Simulation summary

A15 SnTa₃, Ir-on-Sn substitution, substituted fraction x = 1/8 by HSE06 => density of states N(E) averaged over approximately EF ± 0.4 eV 0.731 states/eV per atom
Fe₃Mn (#139) by BEEF-vdW (remark: doubtful: it includes the strain energy of another functional's geometry) => E_f 0.1 eV atom⁻¹